Calculated properties

1. ordered In0.25Ga0.5Al0.25As (I-4): HSE06 Debye temperature Θ_D from the average sound velocity 330.7 K
2. ScTiTaO6 (P-31c): PBEsol Debye temperature Θ_D from the average sound velocity 576.1 K